DFT results

Q: What does DFT (r2SCAN) give for S$_7$Sc$_3$Y$_2$ (space group C2/m, monoclinic)?
A: The average atomic basin volume of yttrium from Bader analysis is 14.5 Å3, the average atomic basin volume of scandium from Bader analysis is 10.2 Å3 and the average atomic basin volume of sulfur from Bader analysis is 26.5 Å3.

Task: estimate the DFT (r2SCAN) result for Na$_2$NbO$_6$Re (space group P2$_1$/c, monoclinic).
Answer: average atomic basin volume of sodium from Bader analysis 8.1 Å3, average atomic basin volume of niobium from Bader analysis 9.2 Å3, average atomic basin volume of rhenium from Bader analysis 9.8 Å3 and average atomic basin volume of oxygen from Bader analysis 13.3 Å3

Task: estimate the r2SCAN+U result for orthorhombic perovskite CoF$_3$Na.
Answer: average atomic basin volume of sodium from Bader analysis 8.1 Å3, average atomic basin volume of cobalt from Bader analysis 9.1 Å3 and average atomic basin volume of fluorine from Bader analysis 13.8 Å3

Q: What does DFT (r2SCAN) give for Cr$_2$GeMo (space group P4$_2$/mmc, tetragonal)?
A: The average atomic basin volume of molybdenum from Bader analysis is 15.5 Å3, the average atomic basin volume of chromium from Bader analysis is 11.8 Å3 and the average atomic basin volume of germanium from Bader analysis is 16.6 Å3.

Task: estimate the DFT (r2SCAN) result for Ba$_7$In$_3$N$_2$ (space group Cmmm, orthorhombic).
Answer: average atomic basin volume of barium from Bader analysis 31.2 Å3, average atomic basin volume of indium from Bader analysis 53.9 Å3 and average atomic basin volume of nitrogen from Bader analysis 20.1 Å3

Task: estimate the r2SCAN+rVV10 result for Bi$_4$Ca$_3$Sn (space group Pmn2$_1$, orthorhombic).
Answer: average atomic basin volume of calcium from Bader analysis 15.5 Å3, average atomic basin volume of tin from Bader analysis 31.9 Å3 and average atomic basin volume of bismuth from Bader analysis 40.9 Å3

Q: What does DFT (r2SCAN) give for CuInS$_3$Sr (space group P2$_1$/m, monoclinic)?
A: The average atomic basin volume of strontium from Bader analysis is 18.9 Å3, the average atomic basin volume of copper from Bader analysis is 12.3 Å3, the average atomic basin volume of indium from Bader analysis is 15.1 Å3 and the average atomic basin volume of sulfur from Bader analysis is 28.0 Å3.

Task: estimate the r2SCAN+U+rVV10 result for Br$_6$Co$_2$RbTl (space group C2/c, monoclinic).
Answer: average atomic basin volume of rubidium from Bader analysis 30.2 Å3, average atomic basin volume of thallium from Bader analysis 32.6 Å3, average atomic basin volume of cobalt from Bader analysis 14.2 Å3 and average atomic basin volume of bromine from Bader analysis 39.3 Å3

Q: What does DFT (r2SCAN) give for olivine Lu$_2$S$_4$Zn?
A: The average atomic basin volume of lutetium from Bader analysis is 13.9 Å3, the average atomic basin volume of zinc from Bader analysis is 13.2 Å3 and the average atomic basin volume of sulfur from Bader analysis is 29.4 Å3.

Task: estimate the DFT (r2SCAN) result for Ba$_3$Ga$_4$In (space group C2/m, monoclinic).
Answer: average atomic basin volume of barium from Bader analysis 30.6 Å3, average atomic basin volume of indium from Bader analysis 45.8 Å3 and average atomic basin volume of gallium from Bader analysis 28.2 Å3

Q: What does r2SCAN+rVV10 give for Bi2Sn2Te5 (space group P-3m1)?
A: The average atomic basin volume of bismuth from Bader analysis is 27.7 Å3, the average atomic basin volume of tin from Bader analysis is 27.2 Å3 and the average atomic basin volume of tellurium from Bader analysis is 39.0 Å3.

Task: estimate the DFT (r2SCAN) result for CaScSi$_2$ (space group Amm2, orthorhombic).
Answer: average atomic basin volume of calcium from Bader analysis 13.5 Å3, average atomic basin volume of scandium from Bader analysis 13.4 Å3 and average atomic basin volume of silicon from Bader analysis 27.9 Å3

Q: What does DFT (r2SCAN) give for PdTl$_2$ (space group I4/mcm, tetragonal)?
A: The average atomic basin volume of palladium from Bader analysis is 18.7 Å3 and the average atomic basin volume of thallium from Bader analysis is 24.5 Å3.

Q: What does DFT (r2SCAN) give for BaGeO$_8$V$_2$ (space group C2/m, monoclinic)?
A: The average atomic basin volume of barium from Bader analysis is 25.3 Å3, the average atomic basin volume of germanium from Bader analysis is 5.9 Å3, the average atomic basin volume of vanadium from Bader analysis is 7.6 Å3 and the average atomic basin volume of oxygen from Bader analysis is 15.9 Å3.

Q: What does DFT (r2SCAN) give for Bi$_3$O$_{14}$Sr$_2$V$_3$ (space group P-1, triclinic)?
A: The average atomic basin volume of strontium from Bader analysis is 17.1 Å3, the average atomic basin volume of bismuth from Bader analysis is 19.1 Å3, the average atomic basin volume of vanadium from Bader analysis is 7.5 Å3 and the average atomic basin volume of oxygen from Bader analysis is 15.5 Å3.

Task: estimate the DFT (r2SCAN) result for Au$_2$Cu$_9$Pt (space group P4/mmm, tetragonal).
Answer: average atomic basin volume of platinum from Bader analysis 17.8 Å3, average atomic basin volume of copper from Bader analysis 11.1 Å3 and average atomic basin volume of gold from Bader analysis 18.0 Å3

Task: estimate the r2SCAN+rVV10 result for Sr5LaSe6 (space group C2/m).
Answer: average atomic basin volume of strontium from Bader analysis 19.5 Å3, average atomic basin volume of lanthanum from Bader analysis 23.3 Å3 and average atomic basin volume of selenium from Bader analysis 39.5 Å3

Q: What does r2SCAN+U give for Sr3CrTa2O9 (space group P-3m1)?
A: The average atomic basin volume of strontium from Bader analysis is 16.0 Å3, the average atomic basin volume of chromium from Bader analysis is 7.5 Å3, the average atomic basin volume of tantalum from Bader analysis is 9.1 Å3 and the average atomic basin volume of oxygen from Bader analysis is 12.7 Å3.

Task: estimate the DFT (r2SCAN) result for S$_4$Ta$_3$ (space group C2/m, monoclinic).
Answer: average atomic basin volume of tantalum from Bader analysis 13.5 Å3 and average atomic basin volume of sulfur from Bader analysis 20.4 Å3

Q: What does r2SCAN+rVV10 give for BiPSr$_3$ (space group Pnma, orthorhombic)?
A: The average atomic basin volume of strontium from Bader analysis is 23.2 Å3, the average atomic basin volume of bismuth from Bader analysis is 69.9 Å3 and the average atomic basin volume of phosphorus from Bader analysis is 44.6 Å3.

Task: estimate the DFT (r2SCAN) result for Ga$_3$Sb$_3$Ti$_{10}$ (space group P-62m, hexagonal).
Answer: average atomic basin volume of titanium from Bader analysis 12.9 Å3, average atomic basin volume of gallium from Bader analysis 22.7 Å3 and average atomic basin volume of antimony from Bader analysis 27.8 Å3

Task: estimate the DFT (r2SCAN) result for CoFeSnTa (space group F-43m, cubic).
Answer: average atomic basin volume of tantalum from Bader analysis 14.3 Å3, average atomic basin volume of iron from Bader analysis 13.2 Å3, average atomic basin volume of cobalt from Bader analysis 13.1 Å3 and average atomic basin volume of tin from Bader analysis 16.9 Å3

Task: estimate the DFT (r2SCAN) result for InMnPt$_2$ (space group I4/mmm, tetragonal).
Answer: average atomic basin volume of platinum from Bader analysis 19.8 Å3, average atomic basin volume of manganese from Bader analysis 10.8 Å3 and average atomic basin volume of indium from Bader analysis 14.1 Å3

Q: What does r2SCAN+rVV10 give for Sc2Po3 (space group C2/m)?
A: The average atomic basin volume of scandium from Bader analysis is 12.5 Å3 and the average atomic basin volume of polonium from Bader analysis is 44.8 Å3.

Task: estimate the DFT (r2SCAN) result for InSZr$_3$ (space group Cmcm, orthorhombic).
Answer: average atomic basin volume of zirconium from Bader analysis 18.3 Å3, average atomic basin volume of indium from Bader analysis 29.9 Å3 and average atomic basin volume of sulfur from Bader analysis 21.0 Å3

Task: estimate the DFT (r2SCAN) result for Al$_4$LaNi$_2$Sc (space group Amm2, orthorhombic).
Answer: average atomic basin volume of lanthanum from Bader analysis 21.7 Å3, average atomic basin volume of scandium from Bader analysis 12.8 Å3, average atomic basin volume of nickel from Bader analysis 26.3 Å3 and average atomic basin volume of aluminum from Bader analysis 13.8 Å3

Q: What does DFT (r2SCAN) give for Ga$_2$HfTa$_2$ (space group P4/mbm, tetragonal)?
A: The average atomic basin volume of hafnium from Bader analysis is 15.4 Å3, the average atomic basin volume of tantalum from Bader analysis is 18.0 Å3 and the average atomic basin volume of gallium from Bader analysis is 17.3 Å3.

Task: estimate the r2SCAN+rVV10 result for CHCuN$_7$ (space group P2$_1$2$_1$2$_1$, orthorhombic).
Answer: average atomic basin volume of copper from Bader analysis 10.8 Å3, average atomic basin volume of carbon from Bader analysis 8.7 Å3, average atomic basin volume of nitrogen from Bader analysis 12.9 Å3 and average atomic basin volume of hydrogen from Bader analysis 6.9 Å3

Task: estimate the DFT (r2SCAN) result for CsMgAsO4·6H2O (space group F-43m).
Answer: average atomic basin volume of cesium from Bader analysis 41.9 Å3, average atomic basin volume of magnesium from Bader analysis 4.6 Å3, average atomic basin volume of hydrogen from Bader analysis 1.6 Å3, average atomic basin volume of arsenic from Bader analysis 7.9 Å3 and average atomic basin volume of oxygen from Bader analysis 18.1 Å3

Q: What does DFT (r2SCAN) give for HfTi3Sb2 (space group I4mm)?
A: The average atomic basin volume of hafnium from Bader analysis is 17.1 Å3, the average atomic basin volume of titanium from Bader analysis is 13.4 Å3 and the average atomic basin volume of antimony from Bader analysis is 29.9 Å3.

Task: estimate the DFT (r2SCAN) result for CHf$_4$NSn$_2$ (space group P-3m1, trigonal).
Answer: average atomic basin volume of hafnium from Bader analysis 14.0 Å3, average atomic basin volume of tin from Bader analysis 26.7 Å3, average atomic basin volume of carbon from Bader analysis 13.9 Å3 and average atomic basin volume of nitrogen from Bader analysis 12.4 Å3

Q: What does r2SCAN+rVV10 give for Cs$_2$PaSe$_6$Y$_2$ (space group C2/m, monoclinic)?
A: The average atomic basin volume of cesium from Bader analysis is 38.6 Å3, the average atomic basin volume of yttrium from Bader analysis is 15.3 Å3, the average atomic basin volume of protactinium from Bader analysis is 21.4 Å3 and the average atomic basin volume of selenium from Bader analysis is 39.0 Å3.